## KMn4AsS3 (I4mm)
r²SCAN results
D_calc: 3.62 g/cm³
formation energy ΔE_cp relative to the most competing phases: 80 meV per atom
atomisation energy per atom: 3.77 eV atom⁻¹

## Ag5Zn2Fe3O10 (C2/m)
r²SCAN results
D_calc: 6.78 g/cm³
atomisation energy per atom: 4.01 eV atom⁻¹

## K₂Y₂GeTe₅ (#160)
r2SCAN+rVV10 results
ΔH_f: -1.31 eV atom⁻¹

## TlBaInThTe₅ (#36)
r2SCAN+rVV10 results
ΔH_f: -1.13 eV atom⁻¹

## Hg₃O₂Cl₂ (#2)
r2SCAN+rVV10 results
D_calc: 8.07 g/cm³
formation energy ΔE_cp relative to the most competing phases: 53 meV per atom
atomisation energy per atom: 2.09 eV atom⁻¹
experimental value: Hg3O2Cl2 (black monoclinic, P21/c): density 8.53 g/cm³

## MgFe₃O₂(PO₄)₂ (#11)
r2SCAN+U results
ΔH_f: -2.28 eV atom⁻¹

## NaAgIn₂S₄ (#10)
HSE06 results
volume per atom: 20.5 Å³ per atom

## mercuric bromoiodide (#29)
r2SCAN+D4 results
formation energy ΔE_cp relative to the most competing phases: 6 meV per atom

## Zn₂Mn₇S₉ (#156)
r²SCAN results
max. atomic moment: 4.12 Bohr magnetons
magnetization: 0.00 T
energy by which FM order is favored over the best competing order: -184 meV per magnetic atom

## ScHf₂Pt₃Sn₃ (#119), spin polarisation off
PBE results
D_calc: 11.33 g/cm³
atomisation energy per atom: 5.76 eV atom⁻¹
N(E_F): 0.44 per eV per atom

## VRe5B3 (C222), no spin
r²SCAN results
volume per atom: 11.3 Å³ per atom

## Sc2IrCu (Fm-3m)
PBE results
theoretical energy gap: 0.00 eV